First-principles data

- Nb4Mo2C3 (space group P3m1): r2SCAN N(E) within ~0.2 eV of EF 0.407 states/eV per atom
- Pt2Mo (space group P6/mmm, no. 191): rMGGAC N(E) within ~0.2 eV of EF 0.701 states/eV per atom, average electron speed at the Fermi level 5.469 10⁵ m/s
- Pd4La2GeSb3 (space group P-4m2, no. 115): revTPSS (remark: doubtful) N(E) within ~0.2 eV of EF 0.377 states/eV per atom
- Mo3Ta (space group Immm, no. 71): vdW-DF3-opt1 N(E) within ~0.2 eV of EF 0.482 states/eV per atom, average electron speed at the Fermi level 7.424 10⁵ m/s
- Mo8Cr (space group I4/mmm), +2% biaxial strain in the (001) plane, other dimensions held: r2SCAN N(E) within ~0.2 eV of EF 0.594 states/eV per atom, average in-plane stress (tensile positive) 11.79 GPa
- BiSnTe3 (space group P2_1/m, no. 11): TPSS N(E) within ~0.2 eV of EF 0.421 states/eV per atom
- Ru2Ir3Co (space group Amm2), -2% uniaxial strain along [100]: LDA N(E) within ~0.2 eV of EF 1.053 states/eV per atom, spin polarization near the Fermi level -0.96 %, max. atomic spin moment ms 0.496 μ_B
- In4AuCu2 (space group C2/m, no. 12): PBEsol N(E) within ~0.2 eV of EF 0.369 states/eV per atom, Voigt–Reuss–Hill shear modulus 27.35 GPa, modulus of elasticity (Hill average) 73.74 GPa, ν_VRH 0.348, speed of sound (longitudinal, polycrystalline) 3.570 km/s, isotropic aggregate VS 1.724 km/s
- Cu2Ag (space group Cmcm, no. 63), shear strain of +3% between the [100] and [010] directions: AM05 N(E) within ~0.2 eV of EF 0.300 states/eV per atom
- Li3GaTe4 (space group I-42m): HSE06 N(E) within ~0.2 eV of EF 0.329 states/eV per atom
- BiTiSr2Se6 (space group R-3, no. 148): N12-SX N(E) within ~0.2 eV of EF 0.491 states/eV per atom
- Pd6IrCr (space group P4/mmm, no. 123): PBEsol (remark: doubtful) N(E) within ~0.2 eV of EF 1.399 states/eV per atom, spin polarization near the Fermi level 21.34 %, max. atomic spin moment ms 2.950 μ_B
- Co2Al3Ni3 (space group Pm), on the lattice of Co2Pd3Ni3: HSE06 N(E) within ~0.2 eV of EF 0.238 states/eV per atom, spin polarization near the Fermi level 17.83 %, max. atomic spin moment ms 1.896 μ_B
- CdPbTe2 (space group P4/mmm, no. 123): BEEF-vdW N(E) within ~0.2 eV of EF 0.372 states/eV per atom
- Ni5Ir (space group P-62m, no. 189), +0.75% (0001) biaxial strain: r2SCAN N(E) within ~0.2 eV of EF 1.245 states/eV per atom, spin polarization near the Fermi level -74.85 %, max. atomic spin moment ms 0.873 μ_B, orbital magnetic moment of the most magnetic element 0.115 μ_B, strain energy per atom 2.043 meV atom⁻¹, average in-plane stress (tensile positive) 3.255 GPa
- CuCo4Ta (space group F-43m, no. 216), +4.5% biaxial strain parallel to (001), zero out-of-plane strain: PBEsol N(E) within ~0.2 eV of EF 1.443 states/eV per atom, spin polarization near the Fermi level -56.39 %, max. atomic spin moment ms 0.986 μ_B, magnetocrystalline anisotropy energy E_MCA (positive favors an easy axis) 0.015 meV atom⁻¹, MCA energy density (+ easy axis, − easy plane) 0.198 MJ/m³, orbital magnetic moment of the most magnetic element 0.076 μ_B
- NiPt2Si3 (space group R3m, no. 160): r2SCAN N(E) within ~0.2 eV of EF 0.368 states/eV per atom
- Ta5TiGe3 (space group R3, no. 146), +1.6% biaxial strain parallel to (0001), zero out-of-plane strain: r2SCAN N(E) within ~0.2 eV of EF 0.434 states/eV per atom, strain energy per atom 8.815 meV atom⁻¹, average in-plane stress (tensile positive) 4.704 GPa
- SnSeTe (space group C2/m, no. 12): rVV10 N(E) within ~0.2 eV of EF 0.537 states/eV per atom, Voigt–Reuss–Hill shear modulus 11.83 GPa, modulus of elasticity (Hill average) 32.59 GPa, ν_VRH 0.377, speed of sound (longitudinal, polycrystalline) 3.143 km/s, isotropic aggregate VS 1.397 km/s
- C40 VSi2 (space group P6222): TPSS N(E) within ~0.2 eV of EF 0.573 states/eV per atom
- ZrHf3CN2 (space group R3m, no. 160): v2-sregTM (remark: doubtful: the cell's symmetry or starting geometry may have kept it from a lower structure) N(E) within ~0.2 eV of EF 0.547 states/eV per atom
- MnPSe4 (space group C2/m, no. 12): BEEF-vdW N(E) within ~0.2 eV of EF 0.232 states/eV per atom, spin polarization near the Fermi level -13.78 %, max. atomic spin moment ms 2.620 μ_B
- AuRh2 (space group P-3m1, no. 164): vdW-DF2 N(E) within ~0.2 eV of EF 1.328 states/eV per atom, average electron speed at the Fermi level 3.540 10⁵ m/s
- In4S3Se2Te (space group Cm): MVS N(E) within ~0.2 eV of EF 0.095 states/eV per atom